Computed values

We ran DFT (PBEsol) on Ge2Ni3 [P2/c] and found that its electronic DOS in a window of about ±0.4 eV centered on the Fermi energy is 0.497 states/eV per atom. We ran HSE06 hybrid DFT on a neutral Al antisite on the Hf site (Al(Hf)) in Al3Hf2Ti2 [Cmmm] (calculated in a cell of 28 atoms) and found that its electronic DOS in a window of about ±0.4 eV centered on the Fermi energy is 0.455 states/eV per atom. We ran r2SCAN meta-GGA on Be substituting for Pt in PtCu3 [Pm-3m] (1 in 8) (remark: doubtful) and found that its electronic DOS in a window of about ±0.4 eV centered on the Fermi energy is 0.321 states/eV per atom. We ran WC on Al2CaMg2Tl4 [C2/m] and found that its electronic DOS in a window of about ±0.4 eV centered on the Fermi energy is 0.402 states/eV per atom.